{"compound": "PdNF", "space_group": "P-1, No. 2", "system": "Cl atom occupying a F lattice site (ClF), 1 in 12", "method": "optPBE-vdW", "remark": "doubtful: it includes the strain energy of another functional's geometry", "ΔE_sub [eV]": 1.34}